At the r2SCAN on HSE06 geometries level, the Sc-Si pair (Sc_Hf–Si_Hf) in m-hafnium oxide (charge -2, spin 1/2, about C1 symmetry, nucleus: Hf with 7 O at 2.03 to 2.25 Å, 3.44 Å from the atom with the most spin) (remark: the isotropic part lacks core polarization) shows an isotropic ¹⁷⁷Hf hyperfine coupling a of 13.6 MHz and an axial ¹⁷⁷Hf hyperfine coupling b (A∥ = a + 2b) of 0.86 MHz.